Simulation summary

α-cristobalite SiO2(101) with 4.9 OCH3 per nm², recoil ejection of SiO(CH3) from the surface, kick along the outward normal to the group SiO(CH3) as a whole, which has 3 Si-O bonds to the surface and whose Si lies 3.33 Å below the highest atom, 1.63 nm² cell at 0 K by r2SCAN meta-GGA => average net atomic charge (Bader) per O atom bonded to it before the recoil is applied -1.62 e
fluorinated monoclinic HfO2(-111), with 18.3 F per nm², recoil ejection of HfF5 from the surface, kick along the outward normal to the group HfF5 as a whole with ligands that it shared with its neighbours, which has 3 Hf-O and 7 F-Hf bonds to the surface and whose Hf lies 1.78 Å below the highest atom, 1.31 nm² cell at 0 K by r2SCAN meta-GGA => average net atomic charge (Bader) per O atom bonded to it before the recoil is applied -1.28 e
initially bare MgO(100), then modified (O replaced by 2 F: 5.7 per nm²), recoil ejection of MgF4 from the surface, kick along the outward normal to the group MgF4 as a whole with ligands that it shared with its neighbours, which has 1 Mg-O and 8 F-Mg bonds to the surface and whose Mg lies 0.16 Å below the highest atom, 1.41 nm² cell at 0 K by r2SCAN meta-GGA => average net atomic charge (Bader) per O atom bonded to it before the recoil is applied -1.65 e